the aqueous cleavage of the Si-N bond of SiCl(OH)2-NHSiH3 (a cluster model of nitride with leftover Cl) by F⁻ (3 further explicit waters, etchant at 1 mol/L, associative path) was studied in ωB97M-V/SMD//B3LYP-D4 (remark: this method missed its lab check; the change with temperature is unreliable; a lower path may exist; ωB97M-V's Si-N barriers are far below those from measured etch rates), where its Gibbs energy barrier at 80 °C (largest rise from the reactants or any minimum reached first) equals 87.9 kJ/mol and its log10 of the Eyring rate per bond in s⁻¹ (80 °C, 1 mol/L of etchant) equals -0.1. Within ωB97M-V/SMD//B3LYP-D4, the aqueous cleavage of the Si-O bond of Si(OH)-O at a corner of the prism Si6O9, on the edge between its two triangles, whose other corners bear H (a cluster model of SiO2) by HF (3 further explicit waters, etchant at 1 mol/L, associative path) (remark: this method missed its lab check; the change with temperature is unreliable) is found to have a Gibbs energy barrier at 80 °C (largest rise from the reactants or any minimum reached first) of 71.0 kJ/mol and a log10 of the Eyring rate per bond in s⁻¹ (80 °C, 1 mol/L of etchant) of 2.4. Within ωB97M-V/SMD//B3LYP-D4, the aqueous cleavage of the Si-Si bond of SiH2-Si on an edge of a ten-atom cage cut from silicon and capped with H, as on a (100) face (a cluster model of silicon) by F⁻ (3 further explicit waters, etchant at 1 mol/L, direct path with no adduct) (remark: this method missed its lab check; the change with temperature is unreliable) is found to have a Gibbs energy barrier at 80 °C (largest rise from the reactants or any minimum reached first) of 105.7 kJ/mol and a log10 of the Eyring rate per bond in s⁻¹ (80 °C, 1 mol/L of etchant) of -2.8. the aqueous-phase oxidation by the HO2⁻ anion of the Si-Si bond in SiH2-Si on a silicon (100) surface modeled by an edge of a ten-atom silicon cage with H termination (3 further explicit waters, etchant at 1 mol/L, multistep oxidation) was studied in ωB97M-V/SMD//B3LYP-D4 (remark: this method missed its lab check; the change with temperature is unreliable), where its Gibbs energy barrier at 80 °C (largest rise from the reactants or any minimum reached first) equals 55.1 kJ/mol and its log10 of the Eyring rate per bond in s⁻¹ (80 °C, 1 mol/L of etchant) equals 4.7. the cleavage of the Mo–O bond by HBr in water for the MoO2(OH)-OMoO2OH cluster model of MoO3 (3 further explicit waters, etchant at 1 mol/L, its parts already together, a path on which the metal first binds the new group) was studied in ωB97M-V/SMD//B3LYP-D4 (remark: this method missed its lab check; the change with temperature is unreliable; the vibrations don't confirm a saddle; the metal has fewer neighbors than in many solids, so may react far more easily than its film; the metal may hold too few waters; ωB97M-V's barriers on metals are below measured ones; forms with a further bridge, which can be much lower, were left out), where its Gibbs energy barrier at 80 °C (largest rise from the reactants or any minimum reached first) equals 63.7 kJ/mol and its log10 of the Eyring rate per bond in s⁻¹ (80 °C, 1 mol/L of preassociated etchant) equals 3.4. Within ωB97M-V/SMD//B3LYP-D4, aqueous-phase Si–N bond scission by F⁻/NH4⁺ in the SiN_x model cluster Si(NHSiH3)3-NH2 (3 further explicit waters, etchant at 1 mol/L, its parts already together, associative path) (remark: this method missed its lab check; the change with temperature is unreliable; ωB97M-V's Si-N barriers are far below those from measured etch rates) is found to have a Gibbs energy barrier at 80 °C (largest rise from the reactants or any minimum reached first) of 55.5 kJ/mol and a log10 of the Eyring rate per bond in s⁻¹ (80 °C, 1 mol/L of preassociated etchant) of 4.7. the aqueous cleavage of the Si-O bond of Si(OSiH3)(OH)2-OSiH3 (a cluster model of SiO2) by water (helped by acetic acid) (3 further explicit waters, etchant at 1 mol/L, associative path) was studied in ωB97M-V/SMD//B3LYP-D4 (remark: this method missed its lab check; the change with temperature is unreliable), where its Gibbs energy barrier at 80 °C (largest rise from the reactants or any minimum reached first) equals 92.5 kJ/mol and its log10 of the Eyring rate per bond in s⁻¹ (80 °C, 1 mol/L of etchant) equals -0.8. the aqueous cleavage of the Si-H bond of Si(OSiH3)(SiH3)(OH)-H (a cluster model of silicon with oxygen) by F⁻ (3 further explicit waters, etchant at 1 mol/L, associative path) was studied in ωB97M-V/SMD//B3LYP-D4 (remark: this method missed its lab check; the change with temperature is unreliable), where its Gibbs energy barrier at 80 °C (largest rise from the reactants or any minimum reached first) equals 78.5 kJ/mol and its log10 of the Eyring rate per bond in s⁻¹ (80 °C, 1 mol/L of etchant) equals 1.3. Within ωB97M-V/SMD//B3LYP-D4, the Si-C bond-breaking step in wet etching of low-k OSG (modeled by the Si(OSiH3)3-CH3 cluster) by HF plus H3O⁺ in water (3 further explicit waters, etchant at 1 mol/L, its parts already together, associative path) (remark: this method missed its lab check; the change with temperature is unreliable) is found to have a Gibbs energy barrier at 80 °C (largest rise from the reactants or any minimum reached first) of 185.5 kJ/mol and a log10 of the Eyring rate per bond in s⁻¹ (80 °C, 1 mol/L of preassociated etchant) of -14.6. Within ωB97M-V/SMD//B3LYP-D4, the aqueous cleavage of the B-O bond of B(OH)F-OSi(OH)3 (a cluster model of borosilicate glass) by HF with H3O⁺ (3 further explicit waters, etchant at 1 mol/L, its parts already together, associative path) (remark: this method missed its lab check; the change with temperature is unreliable; rough, as its top isn't a saddle) is found to have a Gibbs energy barrier at 80 °C (largest rise from the reactants or any minimum reached first, even off the path) of 45.4 kJ/mol and a log10 of the Eyring rate per bond in s⁻¹ (80 °C, 1 mol/L of preassociated etchant) of 6.2. Within ωB97M-V/SMD//B3LYP-D4, the aqueous cleavage of the Ge-Ge bond of Ge(SiH3)2(OH)-GeH3 (a cluster model of SiGe) by HF (3 further explicit waters, etchant at 1 mol/L, direct path with no adduct) (remark: this method missed its lab check; the change with temperature is unreliable; ωB97M-V's barriers for Ge and SiGe are far above those from measured etch rates) is found to have a Gibbs energy barrier at 80 °C (largest rise from the reactants or any minimum reached first) of 148.1 kJ/mol and a log10 of the Eyring rate per bond in s⁻¹ (80 °C, 1 mol/L of etchant) of -9.0. Si nitride Si-N scission by H3PO4 (Si(NHSiH3)(NH2)2-NHSiH3 cluster, aqueous phase) (3 further explicit waters, etchant at 1 mol/L, associative path) was studied in ωB97M-V/SMD//B3LYP-D4 (remark: this method missed its lab check; the change with temperature is unreliable; probably overstates the barrier, as another protonated group would leave first; ωB97M-V's Si-N barriers are far below those from measured etch rates), where its Gibbs energy barrier at 80 °C (largest rise from the reactants or any minimum reached first, even off the path) equals 56.1 kJ/mol, its log10 of the Eyring rate per bond in s⁻¹ (80 °C, 1 mol/L of etchant) equals 4.6, its Gibbs energy barrier at 160 °C (largest rise from the reactants or any minimum reached first, even off the path) equals 59.1 kJ/mol and its log10 of the Eyring rate per bond in s⁻¹ (160 °C, 1 mol/L of etchant) equals 5.8. the attack of aqueous F⁻ that breaks the Si–Si bond of the SiGe cluster model SiH(GeH3)(SiH3)-SiH3 (3 further explicit waters, etchant at 1 mol/L, associative path) was studied in ωB97M-V/SMD//B3LYP-D4 (remark: this method missed its lab check; the change with temperature is unreliable), where its Gibbs energy barrier at 80 °C (largest rise from the reactants or any minimum reached first) equals 121.2 kJ/mol and its log10 of the Eyring rate per bond in s⁻¹ (80 °C, 1 mol/L of etchant) equals -5.1. Within ωB97M-V/SMD//B3LYP-D4, the aqueous cleavage of the Si-N bond of Si(OH)3-N(SiH3)2 (a cluster model of silicon nitride) by water (helped by NH4⁺) (3 further explicit waters, etchant at 1 mol/L, associative path) (remark: this method missed its lab check; the change with temperature is unreliable; ωB97M-V's Si-N barriers are far below those from measured etch rates) is found to have a Gibbs energy barrier at 80 °C (largest rise from the reactants or any minimum reached first) of 111.8 kJ/mol and a log10 of the Eyring rate per bond in s⁻¹ (80 °C, 1 mol/L of etchant) of -3.7. the aqueous cleavage of the Ge-Ge bond of Ge(OH)3-GeH3 (a cluster model of germanium) by HF2⁻ (3 further explicit waters, etchant at 1 mol/L, associative path) was studied in ωB97M-V/SMD//B3LYP-D4 (remark: this method missed its lab check; the change with temperature is unreliable; ωB97M-V's barriers for Ge and SiGe are far above those from measured etch rates), where its Gibbs energy barrier at 80 °C (largest rise from the reactants or any minimum reached first) equals 146.8 kJ/mol and its log10 of the Eyring rate per bond in s⁻¹ (80 °C, 1 mol/L of etchant) equals -8.8. the aqueous cleavage of the Si-Si bond of Si(OH)3-SiH3 (a cluster model of silicon) by HF2⁻ (3 further explicit waters, etchant at 1 mol/L, associative path) was studied in ωB97M-V/SMD//B3LYP-D4 (remark: this method missed its lab check; the change with temperature is unreliable), where its Gibbs energy barrier at 80 °C (largest rise from the reactants or any minimum reached first) equals 57.8 kJ/mol and its log10 of the Eyring rate per bond in s⁻¹ (80 °C, 1 mol/L of etchant) equals 4.3.